First-principles data

[PET-OMat-S (machine-learned potential)] BInIrNi2 in P4/mmm: frequency of the lowest Γ-point optical mode (negative values denote imaginary frequencies) = 71.30 cm⁻¹
[PET-OMat-S (machine-learned potential)] C49 Si2Zr, -3% isotropic strain within the (001) plane: frequency of the lowest Γ-point optical mode (negative values denote imaginary frequencies) = 150.5 cm⁻¹
[PET-MAD-S 1.6 (machine-learned potential)] Fe6AlGaSi4 in I4/mmm: frequency of the lowest Γ-point optical mode (negative values denote imaginary frequencies) = 163.0 cm⁻¹
[PET-OMAD-S (machine-learned potential)] C2Ge5Si3 in R3m: frequency of the lowest Γ-point optical mode (negative values denote imaginary frequencies) = 57.88 cm⁻¹
[HSE] BaF6Si in R-3m: frequency of the lowest Γ-point optical mode (negative values denote imaginary frequencies) = 35.91 cm⁻¹
[PET-MAD-S 1.6 (machine-learned potential)] Cu6S4Se4SnW in Imm2: frequency of the lowest Γ-point optical mode (negative values denote imaginary frequencies) = 51.82 cm⁻¹
[GGA-PBEsol] Au4Eu2GaIn2Zn in C222: frequency of the lowest Γ-point optical mode (negative values denote imaginary frequencies) = 34.10 cm⁻¹
[r2SCAN+D3(BJ)] Br2Mg in R-3m: frequency of the lowest Γ-point optical mode (negative values denote imaginary frequencies) = 95.45 cm⁻¹
[SevenNet-l3i5 (machine-learned potential)] Ge2O6Ti in P-31m: frequency of the lowest Γ-point optical mode (negative values denote imaginary frequencies) = 151.6 cm⁻¹
[HSE] AsO2Y2 in I4/mmm: frequency of the lowest Γ-point optical mode (negative values denote imaginary frequencies) = 65.86 cm⁻¹
[GGA-PBEsol] Au3Hg2 in I4/mmm: frequency of the lowest Γ-point optical mode (negative values denote imaginary frequencies) = 28.40 cm⁻¹
[r²SCAN] InGa4P4Sb in R3m, +6.75% shear strain between [11-20] and [1-100]: frequency of the lowest Γ-point optical mode (negative values denote imaginary frequencies) = 39.05 cm⁻¹